{"compound": "Cl8CrGe2Tl", "space_group": "P-3", "method": "r²SCAN+U+rVV10", "electric field gradient (EFG) Vzz at thallium nuclei [×10²¹ V/m²]": -8.29, "electric field gradient asymmetry η at the thallium nucleus": 0.00, "electric field gradient (EFG) Vzz at chromium nuclei [×10²¹ V/m²]": -0.193, "electric field gradient asymmetry η at the chromium nucleus": 0.00, "abs(CQ) for Cr [MHz]": 0.699, "highest Cr NQR frequency [MHz]": 0.350}
{"compound": "lanthanum palladium germanide (LaPdGe)", "space_group": "P-6m2", "method": "r²SCAN", "450 nm reflectance [%]": 43, "550 nm reflectance [%]": 39, "633 nm reflectance [%]": 46, "650 nm reflectance [%]": 50}
{"compound": "ScAu2Zn intermetallic", "space_group": "P4/mmm", "method": "r²SCAN", "lightness (L*)": 80, "CIELAB red-green coordinate a*": -2, "b* coordinate in CIELAB colour space": 2, "CIELAB chroma C*": 3}
{"compound": "BaMg6Al2 intermetallic", "space_group": "P4/mmm", "method": "r²SCAN", "dip position in the reflection spectrum [nm]": 500, "reflectance at the dip [%]": 69}